Simulation summary

At the vdW-DF-cx level, Hf₄S₂Se₃Te₃ (space group P3m1, trigonal) shows a ΔE_f of -1.30 eV per atom.
At the rSCAN level, lead ferrotantalate (Pb₂FeTaO₆) (space group Pmm2, orthorhombic) (remark: not the ground state; doubtful: it includes the strain energy of another functional's geometry) shows a ΔE_f of -2.08 eV per atom.